Simulation summary

Calculations on β-Ga2O3 (C2/m) with Ti on 4.17% of the Ga sites (1.6×10²¹ cm⁻³) (periodic array of neutral dopants, site beside 6 O, at the undoped r2SCAN lattice, site symmetry m, no spin-orbit coupling) with HSE06 on r²SCAN geometries (remark: not checked against measurements) yield a mean energy of the majority-spin Ti d level in the conduction band (above the valence band edge) of 6.36 eV, a bottom of the majority-spin Ti d level in the conduction band (above the valence band edge) of 6.15 eV, a top of the majority-spin Ti d level in the conduction band (above the valence band edge) of 6.67 eV, a filling of the majority-spin Ti d level in the conduction band of 0.0 % and a share on Ti of the majority-spin Ti d level in the conduction band of 73 %.

Calculations on InGaZnO4 (R3m) with Ti on 11.1% of the In sites (1.4×10²¹ cm⁻³) (crystal with Ga and Zn in separate layers, periodic array of neutral dopants, at the undoped r2SCAN lattice, no spin-orbit coupling) with HSE06 on r²SCAN geometries (remark: not checked against measurements) yield a mean energy of the majority-spin Ti d level in the conduction band (above the valence band edge) of 6.00 eV, a bottom of the majority-spin Ti d level in the conduction band (above the valence band edge) of 5.80 eV, a top of the majority-spin Ti d level in the conduction band (above the valence band edge) of 6.30 eV, a filling of the majority-spin Ti d level in the conduction band of 0.0 % and a share on Ti of the majority-spin Ti d level in the conduction band of 58 %.